At the LAK ΔSCF on r2SCAN geometries level, the metal atom (of those within 4 Å) whose 1s level changes most at interstitial H (charge +1) in non-crystalline InGaZnO$_{4}$ formed by cooling at 270 kelvin per picosecond (remark: not checked against measurements; a learned potential made the glass; some sites include a lasting rearrangement of the glass) shows a scatter (1σ) of the core-level Ga 2p binding-energy shift (over 12 sites where that is Ga) of 0.22 eV, a scatter (1σ) of the core-level In 3d binding-energy shift (over 8 sites where that is In) of 0.25 eV and a scatter (1σ) of the core-level Zn 2p binding-energy shift (over 12 sites where that is Zn) of 0.31 eV.